Calculations on substitutional Ni on the C site in 3C-SiC (neutral, 1e20 defects/cm³) with HSE06 (partly with r2SCAN force constants) + T-matrix and Boltzmann transport (remark: the same calculation in r2SCAN missed its lab check; may not be converged in the phonon mesh; from a small supercell, whose images affect the defect strongly) yield a k_L (T = 300 K, boundary scattering length 20 nm) of 26.6 W/m-K, a k_L (T = 300 K, boundary scattering length 100 nm) of 50.2 W/m-K and a k_L (T = 300 K, boundary scattering length 1000 nm) of 70.2 W/m-K.